## vacuum-separated ZrO2 (100) slab containing 8 cation planes and constructed from the tetragonal structure (space group P42/nmc), indexed on a 3.6 × 3.6 × 5.2 Å cell, with 1 H2O taken up on each face per 37 Å² cell
r2SCAN+rVV10 results
remark: not checked against measurements; it may have no barrier to the lower form; only metastable
percent change in the distance between cation planes 1 and 2 with respect to the bulk (counting inward from each surface and averaging the two): -19.7 %
percent change in the distance between cation planes 2 and 3 with respect to the bulk (counting inward from each surface and averaging the two): 15.0 %
percent change in the distance between cation planes 3 and 4 with respect to the bulk (counting inward from each surface and averaging the two): -9.4 %
percent change in the distance between cation planes 4 and 5 with respect to the bulk (counting inward from each surface and averaging the two): 9.2 %

## vacuum-separated Hf0.5Zr0.5O2 (101) slab containing 5 cation planes and constructed from the tetragonal structure (space group P42/nmc), indexed on a 3.6 × 3.6 × 5.2 Å cell, Hf and Zr in alternate planes, 2×1 cell, bare
r2SCAN+rVV10 results
remark: this method missed its lab check
percent change in the distance between cation planes 1 and 2 with respect to the bulk (counting inward from each surface and averaging the two): -1.9 %
percent change in the distance between cation planes 2 and 3 with respect to the bulk (counting inward from each surface and averaging the two): -0.3 %